GGA-PBEsol predicts that Fe4LiNa3S8 [#1] has a net spin moment of 0.00 μ_B/atom.